At the r2SCANh level, Ca$_4$BiTe$_2$Br (space group I4/mmm, no. 139) shows a calculated band gap E$_g$ of 1.96 eV.
According to DFT-r2SCAN, CoFeAs (space group P4/nmm, no. 129) has a calculated band gap E$_g$ of 0.00 eV.
At the HISS+SOC level, BaCaTaNbO$_6$ (space group F$\bar{4}$3m, no. 216) shows a calculated band gap E$_g$ of 0.00 eV.
According to DD-r2SCANH, HgZnO$_2$ (space group R$\bar{3}$m, no. 166) ((10$\bar{1}$0) in-plane biaxial strain of -2.4%) (remark: doubtful: a label or description may not fit the structure that was computed) has a calculated band gap E$_g$ of 2.85 eV.
According to DFT-r2SCAN, Mg$_2$Zn$_3$S$_4$Te (space group R3m, no. 160) has a calculated band gap E$_g$ of 0.69 eV.
According to DFT-PBEsol, Y$_2$InGa$_2$N$_5$ (space group I4mm, no. 107) has a calculated band gap E$_g$ of 0.33 eV.
According to DFT-HSE06, TiSi (space group Cmmm) (+0.5% uniaxial strain along [001]) has a calculated band gap E$_g$ of 0.00 eV. As measured, unstrained TiSi (Pnma) has a band gap of 0 eV (metallic, no gap).
At the DFT-PBEsol level, LaMnSbO$_6$ (space group P312, no. 149) ((0001) in-plane biaxial strain of +2%) shows a calculated band gap E$_g$ of 1.44 eV.
According to r2SCAN+rVV10, OsBi$_6$O$_{12}$ (space group R$\bar{3}$, no. 148) has a calculated band gap E$_g$ of 0.00 eV.
At the DFT-HSE06 level, SrLaAgSe$_3$ (space group C2/m, no. 12) ((010) in-plane biaxial strain of +1.5%) shows a calculated band gap E$_g$ of 1.73 eV.
At the DFT-r2SCAN level, SrBi2O6 (space group P-31m) (at 2.5 GPa) shows a calculated band gap E$_g$ of 1.76 eV. In experiments on SrBi2O6 (PbSb2O6 type, P-31m) at ambient pressure, the band gap is 1.93 eV.
According to r2SCAN0, Sc2YAlN4 (space group P4mm) has a calculated band gap E$_g$ of 2.00 eV.
According to DD-r2SCANH, Si$_4$H$_8$N$_2$S$_2$ (space group C2/c, no. 15) ((100) in-plane biaxial strain of -2%) has a calculated band gap E$_g$ of 5.74 eV.
According to mBJ, Mg$_4$Zn$_4$S$_7$Se (space group P3m1, no. 156) ((10$\bar{1}$0) in-plane biaxial strain of +1.5%) has a calculated band gap E$_g$ of 3.35 eV.
At the DFT-HSE06 level, AgZnNbO4 (space group I-4) (+1.5% biaxial strain in the (001) plane, other dimensions held) shows a calculated band gap E$_g$ of 3.74 eV.
According to DFT-r2SCAN, TaTiNbW$_4$Cr (space group R$\bar{3}$m, no. 166) (R$\bar{3}$m site ordering, fraction of unlike pairs = 0%) has a calculated band gap E$_g$ of 0.00 eV.
At the DD-r2SCANH level, C2H6Br2SSe (space group P21/c) (at 1 GPa) shows a calculated band gap E$_g$ of 4.12 eV.
At the DFT-r2SCAN level, PbHgS$_2$ (space group P4/mmm, no. 123) (keeping the PbCdS$_2$ lattice) shows a calculated band gap E$_g$ of 0.00 eV.
According to mTASK, MgMnBr6 (space group P312) (remark: doubtful: the gap is so narrow that the bands may be crossed or inverted) has a calculated band gap E$_g$ of 0.12 eV.
At the DFT-PBEsol level, BaCr$_2$GaO$_8$ (space group P$\bar{3}$, no. 147) (spin-unpolarized) shows a calculated band gap E$_g$ of 0.00 eV.
At the PBEsol+SOC level, Ti4NO (space group I41md) shows a calculated band gap E$_g$ of 0.00 eV.
At the SCAN0 level, Cu2CdO4 (space group I41/a) shows a calculated band gap E$_g$ of 2.70 eV.
At the DFT (LDA) level, Na2PdNiO4 (space group P2/m) (spins up-up-down) shows a calculated band gap E$_g$ of 0.00 eV.
At the DFT-HSE06 level, In$_2$Ga$_3$P$_4$As (space group Cm, no. 8) shows a calculated band gap E$_g$ of 1.69 eV.
At the HSE06+D3(BJ) level, TiSe$_3$ (space group Cmcm, no. 63) ((010) in-plane biaxial strain of +2.4%) shows a calculated band gap E$_g$ of 0.52 eV.
At the HSEsol level, Ti$_5$Al$_{11}$ (space group P4mm, no. 99) (+1.2% uniaxial strain parallel to [110]) shows a calculated band gap E$_g$ of 0.00 eV.
At the HSEsol+SOC level, B1 GaP shows a calculated band gap E$_g$ of 0.00 eV. When GaP (phase not stated) is measured, the band gap is 2.25 eV (300 K, thermal band gap).
At the HSE06+D3(BJ) level, C$_{10}$H$_{14}$O$_4$Pt (space group P$\bar{1}$, no. 2) shows a calculated band gap E$_g$ of 3.63 eV.
At the DFT-HSE06 level, UAs$_2$ (space group Pnma, no. 62) ((100) in-plane biaxial strain of +1.2%) shows a calculated band gap E$_g$ of 0.00 eV. When unstrained UAs2 (P4/nmm) is measured, the band gap is 0 eV (a metal, no gap).
According to DD-RSH-CAM, BaHfPb$_2$O$_6$ (space group F$\bar{4}$3m, no. 216) has a calculated band gap E$_g$ of 4.92 eV.
According to DFT-r2SCAN, MoB (space group I4$_1$/amd, no. 141) (-4.5% strain along the [001] axis, no transverse cell relaxation) has a calculated band gap E$_g$ of 0.00 eV. As measured, unstrained MoB (α, I41/amd) has a band gap of 0 eV (metallic, no gap).
According to HSEsol, Bi$_2$O$_3$ (space group P$\bar{4}$2$_1$c, no. 114) has a calculated band gap E$_g$ of 2.74 eV. Experiment gives it a band gap of 2.58 eV (β, tetragonal).